Computed values

DFT (PBEsol) run on BiGaO3 (space group I4/mcm, tetragonal), keeping the LuGaO3 lattice finished: calculated minimum direct band gap = 1.565 eV
PBE0@PBE run on K4SnS4 (space group P-43m), -1.5% biaxial strain in the (001) plane finished: calculated minimum direct band gap = 3.633 eV
HSE06@PBE run on Al8P5As3 (space group Pm, monoclinic) finished: calculated minimum direct band gap = 2.455 eV
HSE06@PBE run on WGeO4 (space group P2_13, cubic) finished: calculated minimum direct band gap = 4.923 eV
HSE06@PBE run on vacancy-ordered double perovskite Rb2SeBr6 finished: calculated minimum direct band gap = 2.791 eV
HSE06@PBE run on Al2PSb (space group P-4m2, tetragonal), [110], [001] shear strain component = +1.2% finished: calculated minimum direct band gap = 1.224 eV
DFT (PBEsol) run on K3NaS2O8 (space group P-3m1), +1.2% biaxial strain in the (10-10) plane finished: calculated minimum direct band gap = 5.478 eV
TASK run on MgCd2ZnTe4 (space group I-4, tetragonal) finished: calculated minimum direct band gap = 2.517 eV